{"formula": "bare NiSi (010) substrate (Pnma axes, b < a, c)", "case": "C atom (bonded to H, 2 C and Zr; one of 5 alike) of intact adsorbed ZrCp(NMe2)3, θ = 0.44 nm⁻²", "xc": "r²SCAN ΔSCF on r²SCAN+rVV10 geometries", "remark": "its lab check passed, but had no case like this; the thin slab distorts; the surface is metastable, as it has a lower form; partly dissociated, with a bond stretched by over 18%; a charge-transfer final state, so the main line may lie higher", "C 1s binding energy (referenced to the Fermi level, calibrated to one measured line) [eV]": 284.85}
{"formula": "isolated slab with 6 metal-atom layers built from bulk ferroelectric Pca21 ZrO2 in the (101) orientation", "case": "polar along c, each face carrying 3 H2O per 37 Å² cell, with 1 H⁺ fewer on the positive face and 1 more on the negative face", "xc": "r²SCAN+rVV10", "remark": "not checked against measurements; sensitive to the arrangement of H; the k-mesh can miss a band edge", "electron affinity χ of the positively poled surface, referenced to the bulk conduction band minimum [eV]": 1.07, "depth of the bulk conduction band minimum below the vacuum level of the negative polar face [eV]": 1.39}